{"formula": "Ag1 Zr5", "sg": "P4/mmm, No. 123", "xc": "PET-OMat-S (machine-learned potential)", "enthalpy of formation [eV atom⁻¹]": -0.04}
{"formula": "Mg2La3Al7", "sg": "R-3m", "case": "Zn substituting for Al (7-fold site), 1 in 28", "xc": "LDA", "remark": "doubtful: it includes the strain energy of another functional's geometry", "substitution energy [eV]": 0.04}
{"formula": "Sn4S6SeTe", "sg": "Cm", "case": "Ga substituting for Sn (next to 5 S and 1 Te), 1 in 8", "xc": "r²SCAN+rVV10", "remark": "doubtful: it includes the strain energy of another functional's geometry", "substitution energy [eV]": 0.54}
{"formula": "SrAuBi", "sg": "F-43m", "xc": "r²SCAN", "D(E) averaged from about 0.2 eV below to about 0.2 eV above EF [states/eV per atom]": 0.099}
{"formula": "ordered W0.875Mo0.125", "sg": "Im-3m, No. 229", "case": "W_Mo^{0}, 32-atom cell, Mo-rich growth conditions", "xc": "HSE06", "remark": "doubtful: it includes the strain energy of another functional's geometry", "formation energy [eV]": 0.02}
{"formula": "Ca3NTe", "sg": "R-3m", "xc": "rMS-RPBEl", "D(E) averaged from about 0.4 eV below to about 0.4 eV above EF [states/eV per atom]": 0.366}
{"formula": "P1 Pd1 Sr1", "sg": "P213, No. 198", "xc": "GGA-PBEsol", "D(E) averaged from about 0.4 eV below to about 0.4 eV above EF [states/eV per atom]": 0.384}
{"formula": "(110)-oriented ordered Ge0.25Si0.75 surface", "sg": "I-42d, No. 122", "case": "film thickness: 7.8 Å, termination: H", "xc": "TASK", "computed min. direct gap [eV]": 1.775}
{"formula": "Ag1 Ca3 Pd2", "sg": "P4/mmm, No. 123", "case": "V_Ag^{0}, supercell size: 24 atoms, reference: pure elements", "xc": "r²SCAN", "formation energy [eV]": 0.64}
{"formula": "Pt3 S1 Se2 Te3", "sg": "Cm, No. 8", "xc": "MS2", "D(E) averaged from about 0.4 eV below to about 0.4 eV above EF [states/eV per atom]": 0.295}
{"formula": "Br2 F1 Y1", "sg": "Immm, No. 71", "case": "free-standing 2D crystal, N = 3 layers", "xc": "HSEsol", "computed E_gap [eV]": 4.86}
{"formula": "Ga2AlAsTe3", "sg": "Cm", "case": "(010) surface, 6.1 Å film", "xc": "HSE06", "computed min. direct gap [eV]": 0.655}
{"formula": "ordered Sc0.25In0.375Ga0.375N", "sg": "Cm, No. 8", "case": "In_Ga^{0} (site 2 of 3), supercell size: 32 atoms, reference: pure elements", "xc": "GGA-PBEsol", "formation energy [eV]": 1.01}
{"formula": "(10-10)-oriented As1 Cr1 Ti1 surface", "sg": "P-62m, No. 189", "case": "11.4 Å thick", "xc": "r²SCAN", "remark": "doubtful", "magnetic moment per atom [μB/atom]": 0.53}
{"formula": "(110)-oriented Cs2 Pd1 S2 surface", "sg": "Cmc21, No. 36", "case": "10.6 Å thick", "xc": "r²SCAN", "computed min. direct gap [eV]": 0.662}
{"formula": "Ba2 Cu3 O6 Tm1", "sg": "P4/mmm, No. 123", "xc": "SevenNet-l3i5 (machine-learned potential)", "modulus of rigidity (Hill average) [GPa]": 39.73, "polycrystalline Young's modulus (Hill) [GPa]": 103.9, "second-order elastic constant C11 [GPa]": 206.5, "second-order elastic constant C12 [GPa]": 95.29, "second-order elastic constant C13 [GPa]": 43.29, "second-order elastic constant C33 [GPa]": 105.0}
{"formula": "MnSn4Te2Se3", "sg": "Cm", "xc": "HSE06", "remark": "doubtful: it includes the strain energy of another functional's geometry", "mixing enthalpy with respect to I4 MnSn4Te5 and I4 MnSn4Se5 [meV atom⁻¹]": 18.59}
{"formula": "V2FeNiSn2", "sg": "I-42d", "case": "neutral Sn-on-V antisite, 24-atom cell, from the pure elements", "xc": "PET-OMat-S (machine-learned potential)", "formation energy [eV]": 0.67}
{"formula": "(110)-oriented As1 Ni1 Sb1 surface", "sg": "Pmn21, No. 31", "case": "8.9 Å thick", "xc": "HSE03+SOC", "D(E) averaged from about 0.2 eV below to about 0.2 eV above EF [states/eV per atom]": 0.165}
{"formula": "(010)-oriented Al1 Na1 Se2 surface", "sg": "C2/c, No. 15", "case": "4.4 Å thick", "xc": "MS1", "remark": "doubtful: it includes the strain energy of another functional's geometry", "surface energy [J m⁻²]": 0.12}
{"formula": "Ag5 Al1 Cu6", "sg": "Cm, No. 8", "xc": "HISS", "remark": "doubtful", "D(E) averaged from about 0.4 eV below to about 0.4 eV above EF [states/eV per atom]": 0.199}
{"formula": "(010)-oriented Co6 Hf1 Zn5 surface", "sg": "Cmmm, No. 65", "case": "6.1 Å thick", "xc": "MACE-MPA-0 (machine-learned potential)", "surface energy [J m⁻²]": 1.64}
{"formula": "(100)-oriented C1 Ga2 Ta4 surface", "sg": "Pbam, No. 55", "case": "7.2 Å thick", "xc": "r²SCAN", "WF [eV]": 4.40}
{"formula": "Sc4Ir3", "sg": "R-3m", "case": "(0001) surface, 7.3 Å film", "xc": "PET-OMat-S (machine-learned potential)", "surface energy [J m⁻²]": 0.98}